First-principles data

When a sheet of WSSe (two layers, parallel, S over W) is calculated with MACE-MPA-0+D3(BJ) (machine-learned potential), the interlayer binding energy of the bilayer is 0.536 J/m2. We ran DFT-LDA on a sheet of SnS2 (two layers, parallel, S over Sn) and found that its interlayer binding energy of the bilayer is 0.187 J/m2. When a 2D sheet of In2SSe (180°-twisted bilayer, S-on-In stacking) is calculated with PBEsol+D3(BJ), the interlayer binding energy of the bilayer is 0.461 J/m2. We ran DFT-LDA on a 2D sheet of O3PV (bilayer, 0° twist, O over deeper-lying O) (remark: doubtful: it includes the strain energy of another functional's geometry) and found that its interlayer binding energy of the bilayer is -1.397 J/m2. We ran PBE+D3(BJ) on a 2D sheet of SnO2 (tin dioxide) (180°-twisted bilayer, O-on-Sn stacking) and found that its interlayer binding energy of the bilayer is 0.335 J/m2. We ran DFT-LDA on a sheet of MoSeTe (two layers, turned 180°, Te over a hollow) and found that its interlayer binding energy of the bilayer is 0.202 J/m2. We ran r2SCAN+D3(BJ) on a sheet of Ga2TeSe (two layers, parallel, Te over Se) and found that its interlayer binding energy of the bilayer is 0.161 J/m2. When a 2D sheet of PtSe2 (platinum diselenide) (parallel bilayer, Se-on-Se stacking) is calculated with DFT-LDA, the interlayer binding energy of the bilayer is 0.098 J/m2.